Simulation summary

| Crystal | Symmetry | Case | Functional | Remark | Result |
|---|---|---|---|---|---|
| Au_1 on Ir(111) | - | - | transition-state theory on PBEsol with r²SCAN+rVV10's prefactor | the same calculation in r2SCAN+rVV10 missed its lab check on barriers | rate constant k$_{hop}$(25 °C) per path, easiest direction 1.4e+09 s⁻¹; rate constant k$_{hop}$(100 °C) per path, easiest direction 5.5e+09 s⁻¹; rate constant k$_{hop}$(250 °C) per path, easiest direction 2.6e+10 s⁻¹ |
| rhombohedral Pb$_2$ZrTiO$_6$ | R3m | P$_{\mathrm{i}}$ | r²SCAN with HSE06 band edges | a lower state may be missing; such peaks were too low in GaN | photoluminescence peak energy for radiative recombination of a conduction-band electron with the defect in charge state +4 0.80 eV |
| dissociative electron attachment to gas-phase TaF$_4$(NH$_2$) yielding F⁻ and TaF$_3$(NH$_2$) | - | - | ωB97M-V//ωB97X-D3(BJ) | not checked against measurements | thermodynamic threshold (T = 0 K) 2.89 eV |
| gaseous CF3OO | - | name: trifluoromethylperoxyl radical | ωB97X-D3(BJ) | - | per-atom F Hirshfeld charge -0.06 e; Hirshfeld charge on C 0.28 e; lowest Hirshfeld partial charge on any O atom -0.06 e; highest Hirshfeld charge on any O atom -0.03 e; Hirshfeld spin on each F 0.00; Hirshfeld spin population on the C atom 0.01 |